Within HSEsol, AgBr<sub>2</sub> [No. 15] is found to have a theoretical electronic band gap of 0.56 eV.
Within HSE, SrCaSe2 [I41/amd] is found to have a theoretical electronic band gap of 3.05 eV.
Si2O3ClF [P3] was studied in HSE, where its theoretical electronic band gap equals 7.40 eV.
Ag<sub>3</sub>Mo<sub>3</sub>F<sub>22</sub> [No. 83] was studied in r2SCAN+U, where its theoretical electronic band gap equals 0.00 eV.
Within r²SCAN, HfRhAs [No. 62] is found to have a theoretical electronic band gap of 0.00 eV.
Within HSEsol, K<sub>5</sub>NaS<sub>3</sub> [No. 38] is found to have a theoretical electronic band gap of 3.17 eV.
NaCuAl<sub>2</sub>Te<sub>4</sub> [No. 82] was studied in HSEsol, where its theoretical electronic band gap equals 2.27 eV.
Ra<sub>2</sub>LaBiO<sub>6</sub> [No. 146] was studied in r2SCANh, where its theoretical electronic band gap equals 3.05 eV.
K4MgZnSn2 [Pmma] was studied in HSE, where its theoretical electronic band gap equals 0.00 eV.
Sr3Co2W2O12 [P-4m2] was studied in HSE, where its theoretical electronic band gap equals 3.41 eV.
Within r²SCAN, Rb<sub>2</sub>OsAs<sub>2</sub> [No. 72] is found to have a theoretical electronic band gap of 0.00 eV.
K<sub>2</sub>Pt<sub>3</sub>S<sub>4</sub> [No. 69] was studied in HSE, where its theoretical electronic band gap equals 2.31 eV.